Computed values

crystal & symmetry & method & calculated excess of the least direct gap over the band gap in GLLB-SC [eV] \\
\hline
orthorhombic Be(OH)F & Pmn2$_{1}$ & GLLB-SC & 0.13 \\